MgHgS₂ (Cm, #8) was studied in DFT-r2SCAN, where its Debye temperature from elastic constants equals 237.1 K.